{"formula": "ZrTiSnS6", "sg": "P3m1", "case": "+1% uniaxial strain along [11-20]", "xc": "r2SCAN+D3(BJ)", "remark": "without LO-TO splitting", "highest zone-center phonon [cm⁻¹]": 372}
{"formula": "rhombohedral SbRuO3", "sg": "R3c", "xc": "DFT-HSE06", "remark": "doubtful: it relaxed to a cell whose proportions differ from the given one's by over 8%", "volume [Å³ per atom]": 12.2}